Calculated properties

compound	symmetry	system	theory	remark	result
zinc-blende GaAs	-	Ge-on-As substitution	r²SCAN with HSE06 band edges	-	no. of unpaired electrons for defect charge 0 1; no. of unpaired electrons for defect charge -1 0.00
RuSi4P4	P1	Ru vacancy	r²SCAN with HSE06 band edges	-	no. of unpaired electrons for defect charge 0 0.00; no. of unpaired electrons for defect charge -1 1; no. of unpaired electrons for defect charge -2 0.00
GeSeS	P21/c	Se vacancy	r²SCAN+rVV10 with HSE06 band edges	-	no. of unpaired electrons for defect charge +2 0.00; no. of unpaired electrons for defect charge 0 0.00; no. of unpaired electrons for defect charge -1 1; no. of unpaired electrons for defect charge -2 0.00
BaAl(BO3)F2	P-62c	N on O's site	r²SCAN with HSE06 band edges	-	no. of unpaired electrons for defect charge +3 0.00; no. of unpaired electrons for defect charge +2 1; no. of unpaired electrons for defect charge +1 0.00; no. of unpaired electrons for defect charge 0 1; no. of unpaired electrons for defect charge -1 0.00
α-Bi2O2(SeO3)	-	Zr-on-Bi substitution, crystallographic site 8d, x/a = 0.11, y/b = 0.09, z/c = 0.47	r²SCAN+rVV10 with HSE06 band edges	further charges may be stable	no. of unpaired electrons for defect charge +1 0.00; no. of unpaired electrons for defect charge 0 1
cristobalite-type BPO4	I-4	B vacancy	r²SCAN with HSE06 band edges	further charges may be stable	no. of unpaired electrons for defect charge -1 2; no. of unpaired electrons for defect charge -2 1; no. of unpaired electrons for defect charge -3 0.00
AuSbO3	C2/m	Cl-on-O substitution, Wyckoff position 4i (0.45, 0, 0.68)	r²SCAN with HSE06 band edges	further charges may be stable; The perfect crystal gains by a distortion that a defect or a carrier set off in another calculation, so it is probably unstable at 0 K, and these numbers are for the undistorted form	no. of unpaired electrons for defect charge 0 1
Bi4(P2Se6)3	P-1	O on Se's site, site 2i at 0.17 0.78 0.3	r²SCAN+rVV10 with HSE06 band edges	-	no. of unpaired electrons for defect charge +1 1; no. of unpaired electrons for defect charge 0 0.00